Crystal & System & Functional & Remark & Result \\
\hline
the aqueous cleavage of the Y-O bond of Y(OH)2(H2O)-OY(OH)2(H2O) (a cluster model of Y2O3) by H3PO4 & 3 further explicit waters, etchant at 1 mol/L, an alternative to the lowest path found, a path on which the metal first binds the new group & ωB97M-V/C-PCM//B3LYP-D4 & this method missed its lab check; rough, as a constrained structure stands in for a saddle; the metal has fewer neighbors than in many solids, so may react far more easily than its film; the metal may hold too few waters; ωB97M-V's barriers on metals are below measured ones; forms with a further bridge, which can be much lower, were left out & ΔG‡ at 25 °C (maximum rise in G from the reactants or any prior minimum) 75.6 kJ/mol \\
Si-Si bond breaking in Si(OSiH$_{3}$)(SiH$_{3}$)$_{2}$-SiH$_{3}$ (cluster model of Si with a native oxide overlayer, etchant: OH⁻, solvent: water) & 3 additional explicit H₂O, etchant at 1 mol L⁻¹, associative reaction path & ωB97M-V/C-PCM//B3LYP-D4 & this method missed its lab check; rough, as its top isn't a saddle & ΔG‡ at 25 °C (maximum rise in G from the reactants or any prior minimum) 41.3 kJ/mol; log10(k$_{Eyring}$/s⁻¹) per bond at 25 °C with 1 mol/L etchant 5.6 \\
NH$_{2}$O⁻-mediated Si–N bond breaking in the SiF$_{3}$-NHSiH$_{3}$ cluster model of silicon nitride in water & 1 M etchant, 3 more waters treated explicitly, associative channel, distinct from the lowest-lying path found & PBE0-D3(BJ)/SMD//B3LYP-D4 & this method missed its lab check; rough, as a constrained structure stands in for a saddle; ωB97M-V's Si-N barriers are far below those from measured etch rates & ΔG‡ at 25 °C (maximum rise in G from the reactants or any prior minimum) 43.5 kJ/mol \\
aqueous Ga(OH)$_{2}$(H$_{2}$O)-AsH$_{2}$ + H$_{3}$PO$_{4}$ reaction (Ga–As cleavage, GaAs cluster model) & 4 added explicit waters, c(etchant) = 1 mol/L, via initial addition of the new group to the metal & ωB97M-V/C-PCM//B3LYP-D4 & this method missed its lab check; the metal has fewer neighbors than in many solids, so may react far more easily than its film; the metal may hold too few waters; ωB97M-V's barriers on metals are below measured ones & ΔG‡ at 25 °C (maximum rise in G from the reactants or any prior minimum) 106.1 kJ/mol; log10(k$_{Eyring}$/s⁻¹) per bond at 25 °C with 1 mol/L etchant -5.8 \\